Computed values

Br4CdNa2 [Cmmm] by vdW-DF-C09 → theoretical band gap 3.19 eV
YNbAsO [P4/nmm] by HSE06 → theoretical band gap 0.00 eV